Calculated properties

* hydroxylated (101) face of α-cristobalite SiO2 with 4.9 OH nm⁻² present as single silanols, band of the bend of OH bonded to Si (the higher in wavenumber of 2 such; one mode per cell) at the reacting site before the step O-Ru(EtCp)* + N2H4 → O-Ru(NHNH2)* + EtCpH (earlier: Ru(EtCp)(dmpd) binds at O-H and loses dmpd as Hdmpd; dmpd = 2,4-dimethylpentadienyl), cell covering 1.6 square nanometres: DFT (PBEsol) (remark: such values missed their lab check in r2SCAN+rVV10; another conformer than in r2SCAN+rVV10) harmonic frequency 1050 cm-1
* monoclinic HfO2 [P21/c, No. 14], Sc–C defect pair (Sc_Hf–C_O), charge 0, at a 3-fold site of O, C1 symmetry, local vibrational mode: the only one, mainly a stretch of O-C: HSE06 at r2SCAN's lattice (remark: its lab check passed, but had no case like this) harmonic vibrational frequency 1092 cm-1
* β-Si3N4(0001) functionalized with NH2 at 6.0/nm² and NH at 6.0/nm², band of the rock of NH2 bonded to Si (mixed with the bend of CH bonded to two C and Ru; 2 modes per cell) at the reacting site after the step N-H* + RuCp2 → N-Ru(C5H5)* + CpH, cell covering 1.5 square nanometres: rev-vdW-DF2 (remark: such values missed their lab check in r2SCAN+rVV10; the product may have lower forms) intensity-weighted mean harmonic frequency 889 cm-1
* hydroxyl-covered (0001) facet of hexagonal-phase La2O3 (10.0 OH/nm²), band of the bend of OH bonded to Hf and La (mixed with the bend of OH bonded to three La; one mode per cell) at the reacting site after the step O-H* + O-HfCl3* → (O)2HfCl2* + HCl (earlier: HfCl4 binds at O-H and loses Cl as HCl), cell covering 1.2 square nanometres: rev-vdW-DF2 (remark: such values missed their lab check in r2SCAN+rVV10; one of several forms of this termination; the product may have lower forms) harmonic frequency 639 cm-1
* 3C-SiC [F-43m, No. 216], C–B defect pair (C_Si–B_Si), 3C polytype, charge +1, Cs symmetry, local vibrational mode: the 5th highest of 6, mostly of atoms other than the defect's C and B, in a phonon gap: DFT (r2SCAN) (remark: its lab check passed, but had no case like this; the structure may be metastable in r2SCAN) harmonic vibrational frequency 687 cm-1, ω_harm (defect B: ¹¹B → ¹⁰B) 689 cm-1, harmonic frequency with ¹³C replacing one ¹²C atom 1.64 Å from the defect's B 676 cm-1
* rhombohedral LaAlO3 [R-3c], Si on Al's site next to interstitial H, charge 0, C1 symmetry, local vibrational mode: the 3rd highest of 3: PBEsol at r2SCAN's lattice (remark: may depend on the cell's size and k-points) harmonic vibrational frequency 1207 cm-1
* sinoite (Si2N2O), N–B defect pair (N_O–B_Si), charge +2, C1 symmetry, local vibrational mode: the 2nd highest of 2: RPBE at r2SCAN's lattice (remark: its lab check passed, but had no case like this; the ground state's spin is unsure) harmonic vibrational frequency 1337 cm-1
* wurtzite GaN [P63mc, No. 186], Mn–B defect pair (Mn_Ga–B_Ga), charge +2, Cs symmetry, local vibrational mode: the 3rd highest of 8 found about its light atoms, mostly of atoms other than the defect's B: DFT (r2SCAN) harmonic vibrational frequency 799 cm-1
* zinc blende GaP [F-43m, No. 216], O–Mg defect pair (O_P–Mg_Ga), charge 0, C3v symmetry, local vibrational mode: the highest of 2, shared by the defect's Mg and O: PBEsol at r2SCAN's lattice (remark: the cell may be too small; may lie within the host's longitudinal optical band) harmonic mode frequency ω (64-site supercell, Brillouin zone sampled at one point) 406 cm-1
* amorphous InGaZnO4 with 6.9 OH per nm², band of the Ga-O stretch of OH bonded to Ga (one mode per cell) at the reacting site after the step O-H* + Si(OEt)4 → O-Si(OEt)3* + EtOH, 1.2 nm² cell: DFT (PBEsol) (remark: such values missed their lab check in r2SCAN+rVV10; one small patch, and a learned potential made the glass; the product may have lower forms) harmonic frequency 678 cm-1
* bare Si(001)-2×1, band of the antisymmetric Ge-H stretch of GeH3 bonded to Si (one mode per cell) at the reacting site after the step GeH4(g) → GeH3* + H* (at the two atoms of one dimer (bare Si and bare Sn)), cell covering 2.4 square nanometres: DFT (PBEsol) (remark: the product may have lower forms) harmonic frequency 2088 cm-1
* alpha-Al2O3 [R-3c, No. 167], La–C defect pair (La_Al–C_Al), charge +1, C1 symmetry, local vibrational mode: the highest of 3: PBEsol at r2SCAN's lattice (remark: its lab check passed, but had no case like this) harmonic vibrational frequency 1432 cm-1
* (2×2)-O/Ru(0001), 0.25 ML in hcp hollow sites, band of the umbrella of CH3 bonded to Pt (2 modes per cell) at the reacting site after the step Pt(MeCp)Me3 → Pt(MeCp)Me2* + Me*, cell covering 1.0 square nanometres: DFT (PBEsol) (remark: such values missed their lab check in r2SCAN+rVV10; the product may have lower forms) intensity-weighted mean harmonic frequency 1182 cm-1
* MgO [Fm-3m], C on O's site, charge +4, C3v symmetry, local vibrational mode: the highest of 2: RPBE at r2SCAN's lattice (remark: its lab check passed, but had no case like this) harmonic vibrational frequency 929 cm-1
* clean Si0.25Ge0.75(001)-2×1, band of the bend of SiH bonded to two Ge and Si (2 modes per cell) at the reacting site after the step PH3(g) → PH2* + H* (at the two atoms of one dimer (bare Si and bare Si)), 2.5 nm² cell: DFT (PBEsol) (remark: the product may have lower forms) intensity-weighted mean harmonic frequency 576 cm-1
* bare GaAs(110), gain peak (mostly the antisymmetric C-H stretch of CH3 bonded to N) in the infrared difference spectrum (after less before, reacting groups only, field normal to the surface, 20 cm-1 line width) of the step SiMe3(NMe2) → SiMe3* + NMe2*, 1.4 nm² cell: r2SCAN+rVV10 (remark: the product may have lower forms) harmonic frequency 2948 cm-1
* diamond-cubic Ge [Fd-3m], B on Ge's site next to P on Ge's site, at the measured lattice, charge 0, C3v symmetry, local vibrational mode: the highest of 4, 2-fold degenerate: hybrid DFT (HSE06) harmonic mode frequency ω (64-site supercell, Brillouin zone sampled at one point) 548 cm-1
* bare Ir(111), band of the bend of IrH bonded to 9 Ir and Si (the lower in wavenumber of 2 such; one mode per cell) at the reacting site after the step SiH3* → SiH2* + H* (earlier: SiH4 dissociates at its bond to H), 1.0 nm² cell: r2SCAN+rVV10 (remark: such values missed their lab check in r2SCAN+rVV10; one H had left the Si atom beforehand, which the equation doesn't show; the product may have lower forms) harmonic frequency 356 cm-1, harmonic frequency ω of the deuterated analog (D for H) 247 cm-1
* zinc blende InP [F-43m, No. 216], P–C defect pair (P_In–C_P), charge +1, C3v symmetry, local vibrational mode: the highest of 8 found about its light atoms, mainly a stretch of P-C: PBEsol at r2SCAN's lattice (remark: further local modes may be missing) harmonic mode frequency ω (64-site supercell, Brillouin zone sampled at one point) 654 cm-1
* uncovered (110) face of tungsten, band of the umbrella of CH3 bonded to Si (one mode per cell) at the reacting site after the step SiMe3(NMe2) → SiMe3* + NMe2*, cell covering 1.1 square nanometres: DFT (PBEsol) (remark: such values missed their lab check in r2SCAN+rVV10; the product may have lower forms) harmonic frequency 1168 cm-1
* bixbyite In2O3 [Ia-3, No. 206], Sn–N defect pair (Sn_In–N_O), charge 0, C1 symmetry, local vibrational mode: the only one: RPBE at r2SCAN's lattice (remark: its lab check passed, but had no case like this) harmonic vibrational frequency 704 cm-1
* tungstenite (WS2) [P63/mmc, No. 194], N dopant on a S site (N_S), 2H polytype, at the measured lattice, charge -1, C3v symmetry, local vibrational mode: the 2nd highest of 3, 2-fold degenerate: RPBE harmonic vibrational frequency 571 cm-1
* zinc blende BN, native N interstitial (N_i), charge 0, D2 but nearly D2d symmetry, local vibrational mode: the 2nd highest of 2: RPBE at r2SCAN's lattice (remark: may lie within the host's longitudinal optical band) harmonic vibrational frequency 1367 cm-1
* otherwise clean Si0.75Ge0.25(001)-2×1, band of the bend of SiH bonded to Ge and two Si (mixed with the bend of SiH bonded to three Si; 2 modes per cell) at the reacting site before the step H* + H* → H2(g) (at the two atoms of one dimer (Si-H and Si-H)), cell covering 2.4 square nanometres: rev-vdW-DF2 intensity-weighted mean harmonic frequency 584 cm-1
* wurtzite AlN [P63mc], Ge on Al's site next to interstitial H, charge 0, Cs symmetry, local vibrational mode: the 3rd highest of 3: DFT (r2SCAN) harmonic vibrational frequency 1372 cm-1, harmonic frequency with the defect's H replaced by D 1003 cm-1
* hydroxylated (0001)-oriented wurtzite ZnO surface with 5.6 × 10¹⁴ bridging OH/cm², band of the bend of OH bonded to three Zn (mixed with the bend of OH bonded to Mo and Zn; Mo-O stretch of OH bonded to Mo and Zn; the lower in wavenumber of 2 such; one mode per cell) at the reacting site after the step O-H* + MoO2Cl2 → O-MoO2Cl* + HCl, cell covering 1.1 square nanometres: DFT (PBEsol) (remark: such values missed their lab check in r2SCAN+rVV10; the slab has an unscreened polarization field; the product may have lower forms) harmonic frequency 489 cm-1
* bare (100) surface of TiN, band of the Mo-O stretch of O bonded to Mo and Ti (mixed with the Ti-O stretch of O bonded to Mo and Ti; the lower in wavenumber of 2 such; one mode per cell) at the reacting site after the step MoO2Cl2 → MoO2Cl* + Cl*, cell covering 1.2 square nanometres: DFT (PBEsol) (remark: such values missed their lab check in r2SCAN+rVV10; the product may have lower forms) harmonic frequency 722 cm-1